Simulation summary

compound & space group & case & method & remark & result & experiment \\
\hline
SrMnHgGa2 & P4/mmm, no. 123 & - & SevenNet-0 (machine-learned potential) & - & elastic constant C44 3.44 GPa; Poisson's ratio (Hill average) 0.381 & - \\
fcc silver & - & - & r²SCAN & - & bulk modulus 103 GPa & bulk modulus = 103.6 GPa \\
BaSrP2F10 & Imm2 & - & SG4 & doubtful: it includes the strain energy of another functional's geometry & formation energy -2.8 eV/atom & - \\
BaMgAu & P4/nmm, no. 129 & - & mBEEF & - & volume 32 Å³/atom & - \\
FeCo2Ni9 & P4/mmm, no. 123 & - & DFT-LDA & - & density of states within about 0.4 eV of the Fermi level 1.254 states/eV per atom; spin polarisation near the Fermi level -64.05 %; shear modulus (Hill average) 116.0 GPa; Young's modulus (Hill average) 302.0 GPa; elastic constant C11 348.9 GPa; elastic constant C12 206.7 GPa & - \\
VCrFe4 & F-43m, no. 216 & - & r²SCAN & doubtful & elastic constant C44 98.82 GPa; largest spin moment on one atom 3.164 μB; Poisson's ratio (Hill average) 0.233; longitudinal speed of sound in a polycrystal 6.236 km/s; transverse speed of sound in a polycrystal 3.681 km/s; elastic Debye temperature 517.4 K & - \\
CuGaF4 & P-43m, no. 215 & pressure: 4 GPa & rev-vdW-DF2 & - & volume 14 Å³/atom & - \\
Hf2SnTe6 & C2/m, no. 12 & - & HSE06+D3(BJ) & - & theoretical band gap 0.0 eV & - \\
Mg2Cd3ZnS6 & P2/m, no. 10 & -3% axial strain in the [001] direction & HSE06@PBE & doubtful: the cell's symmetry or starting geometry may have kept it from a lower structure & theoretical smallest direct gap 1.801 eV & - \\
La4Cd4SiGe3 & C2 & - & GGA-PBEsol & - & elastic Debye temperature 270.3 K & - \\
InGaSSe & - & sheet, -0.75% biaxial strain in its plane & GGA-PBEsol & - & electron affinity 3.6 eV & - \\
Pt2CoPdNi4Si4 & Amm2 & -1% biaxial strain in the (001) plane & GGA-PBEsol & - & density of states within about 0.4 eV of the Fermi level 0.336 states/eV per atom; energy relative to the unstrained cell 2.498 meV/atom; mean in-plane stress, positive in tension -3.391 GPa & - \\
Ag2SnSe3 & Cmc2_1, no. 36 & biaxial ε_∥ = -4.5%, (001) plane & r²SCAN & - & volume 27 Å³/atom & - \\
Mo10B4AsP & I422 & -2% uniaxial strain along [100] & HSE & - & volume 12 Å³/atom & - \\
NbMnRhAl & F-43m, no. 216 & - & HSE & - & theoretical band gap 0.8 eV & - \\
Y3CoAl3Si2 & P-62m, no. 189 & - & rVV10 & without LO-TO splitting & highest zone-center phonon 329 cm-1 & - \\